DFT results

dehydrated a-SiO2 surface carrying free OH groups (1.4 per nm²) alongside strained, exposed Si atoms, O atom (bonded to C and Hf; one of 2 alike) of intact adsorbed Hf(OMe)4, adsorption density 0.69 nm⁻² / r2SCAN on r2SCAN+rVV10 geometries (remark: one small patch, and a learned potential made the glass; the surface is metastable, as it has a lower form; at best metastable, as a reacted form is lower) / Bader effective charge of oxygen in the ground state: -1.20 e / QTAIM charge of O in the presence of the core hole, including the hole's charge: -0.69 e / increase in the adsorbate's Bader electron population with the core hole (an overestimate of the charge transfer): 0.12 / initial-state ΔBE(O 1s) range across like atoms (max − min): 0.13 eV
amorphous HfO2 with a surface OH density of 6.7 nm⁻², surface O atom (bonded to 2 H and Hf; donating an H bond to F; 0.4 Å above the adsorbate-free surface's top heavy atom) beside intact adsorbed WF6, adsorption density 0.84 nm⁻² / r2SCAN on r2SCAN+rVV10 geometries (remark: one small patch, and a learned potential made the glass; partly dissociated, with a bond stretched by over 18%; a bond of the surface opens) / Bader effective charge of oxygen in the ground state: -1.31 e / QTAIM charge of O in the presence of the core hole, including the hole's charge: -0.82 e
α-aluminum oxide, C(Al)-O(i) complex, defect charge of +1 / DFT-r2SCAN / Q_O (Bader, single atom at r = 3.5 Å from the defect centre): -1.67 e / Q_Al (Bader, single atom at r = 4.0 Å from the defect centre): 2.50 e